Simulation summary

tetragonal TaNbSe (P4mm) by HSE06+D3(BJ) => computed band gap 0.00 eV